Calculated properties

[HSE06] RbTbS2 in R-3m, Cs incorporated on the Rb sublattice (Cs_{Rb}), 1 in 7 (remark: doubtful: the k-points may have missed a band edge, or a crossing of bands): computed widest gap near the Fermi level = 3.840 eV, computed gap between filled and empty levels = 3.840 eV
[PET-OMat-S (machine-learned potential)] 2H-NbSe2, Cl incorporated on the Se sublattice (Cl_{Se}), 1 in 16 (remark: doubtful: it includes the strain energy of another functional's geometry): substitution energy = -0.93 eV
[r2SCAN] Zr5TaSb2 in C2/c, neutral Ta on the Zr site (Ta_{Zr}) (6-fold site), 32-atom cell: mean outward shift of the defect site's first shell of neighbours = -0.042 Å, largest shift of a host atom = 0.053 Å
[PBEsol] Cu5Al2 in R-3m, (10-11) surface, 11.5 Å film (remark: doubtful: a label or description may not fit the structure that was computed): density of states within about 0.2 eV of the Fermi level = 0.327 states/eV per atom
[HSE06] La5RuTe4 in I4/m (remark: doubtful: it includes the strain energy of another functional's geometry): energy of formation = -1.52 eV/atom
[PBEsol] MgAg2Sn in P4/mmm, neutral C interstitial defect (C_{i}), 32-atom cell, from the pure elements: defect formation energy = 3.46 eV
[rVV10] P2WO8 in C2/m, Si substituting for P (site 2 of 2), 1 in 8 (remark: doubtful: the cell isn't fully relaxed): substitution energy = -0.05 eV
[MACE-MPA-0 (machine-learned potential)] Co2Pt6Ni in Fmmm: shear modulus (Hill average) = 89.28 GPa, Young's modulus (Hill average) = 238.9 GPa, Poisson's ratio (Hill average) = 0.338, longitudinal speed of sound in a polycrystal = 4.579 km/s, transverse speed of sound in a polycrystal = 2.265 km/s, elastic Debye temperature = 312.0 K
[PBEsol] MoPd2 in Cmcm, (100) surface, 8.2 Å film: surface energy = 2.57 J/m2
[HSE06] GdPt2In in P6_3/mmc: net moment = 1.82 μB/atom
[HSE06] SnGe2 in I-4m2, (100) surface, 6.3 Å film, hydrogen-capped (remark: doubtful: it includes the strain energy of another functional's geometry): surface energy relative to the bulk and H2 molecules = 0.336 J/m²
[TASK] Mg2AgAlSe4 in I-42m: hole mass (harmonic mean over directions) = 1.832 m_e
[PBEsol] Y3PS2 in C2/m: density of states within about 0.4 eV of the Fermi level = 0.354 states/eV per atom
[r2SCAN] Pb2CdSeTe2 in P3m1: computed widest gap near the Fermi level = 0.530 eV, computed gap between filled and empty levels = 0.530 eV
[PBEsol] In5Te2Se2S in R3m, (11-20) surface, 6.2 Å film: density of states within about 0.2 eV of the Fermi level = 0.353 states/eV per atom
[PET-MAD-S 1.6 (machine-learned potential)] Rb2Au2SeTe in Amm2, (010) surface, 7.0 Å film (remark: doubtful: the cells may differ in a second way, such as a distortion that only some of them made, so their differences needn't come from the stated change): surface energy = 0.18 J/m2
[HSE06] LaZn4 in Cmcm, neutral missing La atom (V_{La}), 30-atom cell: density of states within about 0.4 eV of the Fermi level = 0.494 states/eV per atom
[HSE06] MgCdZnSe3 in P3m1, neutral Cd on the Zn site (Cd_{Zn}) (site 2 of 2), 48-atom cell, from the pure elements (remark: doubtful: it includes the strain energy of another functional's geometry): defect formation energy = 0.18 eV
[r2SCAN] Co2Ni2GeSi3 in Pm, neutral missing Si atom (V_{Si}) (next to 4 Co, 2 Ni and 2 Si), 32-atom cell: density of states within about 0.4 eV of the Fermi level = 0.401 states/eV per atom
[HISS] K2MnHgCl6 in P-1, (110) surface, 7.2 Å film (remark: not the ground state): electron affinity = 3.18 eV
[r2SCAN] SrCuO4 in P-1: energy of formation = -1.29 eV/atom
[HSE06] W2Cr in I4/mmm, (101) surface, 11.6 Å film (remark: doubtful: it includes the strain energy of another functional's geometry): surface energy = 4.22 J/m2
[PBEsol] Pd9AgBi2 in P4/mmm, neutral O interstitial defect (O_{i}), 24-atom cell, from the pure elements: defect formation energy = 1.01 eV
[PBEsol] Mg2AgGaSeS3 in Cm: energy of formation = -0.93 eV/atom